Q: What does PBE give for the (1 1 1) face of bcc Ta (10.5 Å film)?
A: The mean NN distance is 2.748 Å, the extent of the slab's atomic coordinates along the surface normal is 8.969 Å and the shortest interatomic contact is 2.634 Å.

Task: estimate the PBEsol result for the (0001) surface of beta-Sn3N4 [P63/m] (6.9 Å film).
Answer: calculated energy band gap 0.2 eV
In the lab, bulk Sn3N4 (γ, spinel, Fd-3m) shows a band gap of 1.55 eV.

Task: estimate the PBEsol result for Li4Ge4Ta3NbO20 [Pm, monoclinic] (remark: doubtful: it includes the strain energy of another functional's geometry).
Answer: heat of formation -2.4 eV atom⁻¹

Task: estimate the PBE result for HgSbAsO6 [P312, trigonal].
Answer: harmonic mean of the directional hole effective masses 1.010 m₀, G_VRH 30.78 GPa, aggregate Young's modulus Y (VRH) 84.52 GPa, highest Γ-point phonon frequency of the simulation cell 649.2 1/cm, alloy formation enthalpy from the P-31m parent compounds HgAs2O6 and HgSb2O6 13.30 meV per atom and Voigt-Reuss-Hill Poisson ratio ν_VRH 0.373

Q: What does vdW-DF2 give for In substituting for Sn (site 2 of 2) in Sn3GeO8 [Cmmm, orthorhombic] (1 in 6)?
A: The calculated widest DOS gap near the Fermi level E_F is 0.871 eV and the calculated energy gap between occupied and unoccupied states is 0.000 eV.

Task: estimate the PBE result for neutral Hf on the W site in HfWO4 [P4/mmm, tetragonal] (24-atom cell).
Answer: mean outward NN displacement Δr around the defect 0.034 Å and largest atomic shift in the host crystal 0.045 Å

Q: What does AM05 give for a neutral vacancy on the C sublattice in ScInCS [P3m1, trigonal] (36-atom cell) (remark: doubtful)?
A: The net spin magnetization integrated over the cell is 0.233 Bohr magnetons and the maximum local spin moment is 0.051 Bohr magnetons.

Q: What does PBE give for Cd3S2Se [Cm, monoclinic]?
A: The heat of formation is -0.6 eV atom⁻¹.